DFT results

formula  space group  case  method  isotropic ¹¹B hyperfine coupling a [MHz]  axial ¹¹B hyperfine coupling b (A∥ = a + 2b) [MHz]  quadrupole coupling eQVzz/h of ¹¹B [MHz]  net spin on the atom (in its Voronoi cell) [electrons]
h-BN  P63/mmc  Be on B's site next to Si on B's site, at the measured lattice, charge +1, spin 1/2, about C1 symmetry, nucleus: B with 3 N at 1.42 to 1.46 Å, 1.46 Å from the atom with the most spin  PBEsol on HSE06 geometries  -9.33  1.59  3.49  -0.002